TlSbSe₂ (P1, #1), arsenic on the selenium site (site 1 of 8), 1 in 16 by PBEsol -> substitution energy 1.27 eV
ordered Mg₀.₅Cd₀.₅S₀.₇₅Te₀.₂₅(11-20) (P3m1, #156), 4.2 Å film by r2SCAN+D3(BJ) -> electron affinity 3.16 eV
Ca₂ZnNAs (P2₁/m, #11) by PET-OMAD-S+D3(BJ) (machine-learned potential) -> lowest optical phonon at the zone centre (negative if imaginary) 76.07 cm⁻¹
Ca₂MnPd₇P₃ (I-4m2, #119), neutral vacant palladium site (site 1 of 4), 26-atom cell, from the pure elements by r²SCAN (remark: doubtful: it includes the strain energy of another functional's geometry) -> defect formation energy 1.62 eV
Ga5AlN3As3 (P31m) by r2SCAN+SOC -> calculated band gap 0.00 eV
Mg₁₄NiSn (P-6m2, #187), neutral vacant magnesium site (next to 10 Mg and 2 Ni), 32-atom cell, from the pure elements by rMS-RPBEl (remark: doubtful: it includes the strain energy of another functional's geometry) -> defect formation energy 0.47 eV
Rb₂ZnTe₂ (Ibam, #72), phosphorus on the tellurium site, 1 in 12 by r²SCAN -> net spin moment of the cell 1 μB, largest spin moment on one atom 0.448 μB
Ti₂AlN MAX phase by WC -> density of states within about 0.4 eV of the Fermi level 0.446 states/eV per atom
YCu₆Ge₂ (P4/mmm, #123), lead on the germanium site, 1 in 8 by SOGGA11 (remark: doubtful: it includes the strain energy of another functional's geometry) -> substitution energy 1.34 eV
Cd₂ZnSeSTe (Cm, #8) by PBEsol -> volume 26.9 Å³/atom
Hf₂Nb₂C₃ (P-1, #2) by TM -> calculated band gap 0.00 eV
GdCu, (110)-oriented film, about 12 Å thick, with Ag for the outermost Cu by PBEsol -> mean distance to the nearest neighbour 2.938 Å, height between the outermost atoms 10.06 Å, distance from a replaced site to the nearest atom of the rest of the film 2.970 Å
AgAl (P-3, #147) by r²SCAN -> lattice constant a 7.248 Å, lattice constant c 4.719 Å
BaCuTeO6 (P312), (11-20) surface, 10.3 Å film by r²SCAN -> mean distance to the nearest neighbour 1.934 Å, distance between the film's outermost nuclei 9.980 Å, shortest distance between two atoms 1.742 Å
InAl₂P₂Sb (I-4m2, #119) by LDA -> hole mass (harmonic mean over directions) 0.194 m_e
ordered HfS₀.₂Se₁.₈ (Cm, #8) by LDA (remark: doubtful: it includes the strain energy of another functional's geometry) -> energy of formation -1.41 eV/atom